Calculated properties

Q: What does transition-state theory on HSE06-D3(BJ)//r²SCAN+rVV10 give for the reaction O-H* + O-Ru(C5H5)* → (O)2Ru* + CpH (later ligand exchange; following O-H* + RuCp2 → O-Ru(C5H5)* + CpH; the grafted Ru is bonded to one O and one OH of the surface) on amorphous SiO2 with 4.1 OH per nm² (1.45 nm² cell) (remark: r2SCAN+rVV10 missed its lab check on barriers; a spin crossing wasn't calculated; may be largely strain; one patch of a glass that a learned potential made; the products lie above the transition state)?
A: The log10 of the rate constant in s⁻¹ at 100 °C is -3.0, the log10 of the rate constant in s⁻¹ at 200 °C is 0.3, the log10 of the rate constant in s⁻¹ at 300 °C is 2.5 and the log10 of the rate constant in s⁻¹ at 400 °C is 4.1.